Computed values

With DFT-HSE06, we obtain for ordered BaTe0.5Se0.5 [R-3m] a calculated band gap of 2.39 eV.
Calculations on C2H4K2N2O5 [P21/c] with r2SCAN+rVV10 yield a me* along b of 9.1 m_e, an electron effective mass along a direction 17° from [001] of 9.6 m_e and an electron effective mass at 17° from the normal to the bc plane of 22 m_e.
Calculations on CoGaGe [F-43m] with DFT-r2SCAN yield a bare plasma frequency ωpl of 6.77 eV, an rms Fermi velocity ⟨v_F²⟩^(1/2) of 6.45 ×10⁵ m/s and an interconnect figure of merit ρλ of 7.13 ×10⁻¹⁶ Ω m².
Calculations on Li2BaGeTeSe3 [Cm] with r2SCAN+rVV10 yield an energy separation between the two highest valence bands of 0.43 eV.
Calculations on YZnGa [P-6m2] with DFT-r2SCAN yield a formation energy of -0.64 eV atom⁻¹.
When PtS2 (P-3m1) is measured, the cohesive energy is 4.25 eV per atom (heats of formation). With r2SCAN+rVV10, we obtain for platinum disulfide [Pbca] an atomisation energy per atom including spin-orbit effects of 4.24 eV atom⁻¹.
Calculations on ordered RhIn0.75Ga0.25 [P4/mmm] with DFT-r2SCAN yield an average volume per atom of 15.7 Å^3/atom.
Calculations on Sr2Ir3Al9 [C2/c] with DFT-r2SCAN yield an electronic density of states N(EF) with SO coupling of 0.35 per eV per atom.
Calculations on barium silver antimonide (BaAgSb) [P-6m2] with r2SCAN+rVV10 shifted to the HSE06 gap yield an ordinary refractive index at 589 nm of 5.58 and a refractive index for 589 nm light polarised parallel to the c-axis of 4.20.
Calculations on K2SrNpF8 [Pmmm] with DFT-r2SCAN yield a calculated band gap of 1.60 eV.
With r2SCAN+rVV10, we obtain for AgNpH2Cl8 [P-1] an average Bader charge of Ag of 0.66 e, an average Bader charge of Np of 2.35 e, an average Bader charge of H of 0.35 e and an average Bader charge of Cl of -0.47 e.
With r2SCAN+U, we obtain for MnCr2TaO8 [Cmmm] a mean combined spin moment of each Mn atom and the polarization it induces of 3 μ_B and a mean combined spin moment of each Cr atom and the polarization it induces of 2.5 μ_B.